Computed values

With LAK on r2SCAN geometries, we obtain for an O atom (bonded to 3 Ga; 3.39 Å from the defect) at interstitial H (charge -1; as H on metal; nearest metals Zn at 1.7 Å, In at 1.9 Å, Ga at 2.9 Å, In at 3.1 Å and Ga at 3.5 Å) in a-InGaZnO4 model prepared by cooling at 270 K/ps (remark: such values missed their lab check; a learned potential made the glass; usually not the lowest form at this charge; includes a lasting rearrangement of the glass) a C_Q (e²qQ/h) of ¹⁷O of 5.06 MHz.
Calculations on an O atom (bonded to 3 In and 1 Zn; 3.35 Å from the defect) at an O vacancy (charge 0; the missing O was bonded to 1 In and 3 Zn; nearest metals In at 1.5 Å, Zn at 1.5 Å, Zn at 2.4 Å, Zn at 2.9 Å and In at 3.5 Å) in amorphous In-Ga-Zn oxide (In:Ga:Zn = 5:1:6) with LAK on r2SCAN geometries (remark: such values missed their lab check; a learned potential made the glass; it may ionize in a larger cell; the sign means little, as η is near 1) yield a C_Q (e²qQ/h) of ¹⁷O of 1.62 MHz.